Calculated properties

[HSE06 on r2SCAN geometries] low-density amorphous InGaZnO4 (5.24 g/cm³), O atom (bonded to 1 Ga and 3 Zn; 3.57 Å from the defect) at an O vacancy (charge +2; the missing O was bonded to 2 In and 2 Zn; nearest metals Zn at 2.3 Å, In at 2.5 Å, Zn at 3.1 Å, Ga at 3.3 Å and In at 3.3 Å) (remark: such values missed their lab check; a learned potential made the glass): quadrupole coupling C_Q of ¹⁷O = -3.60 MHz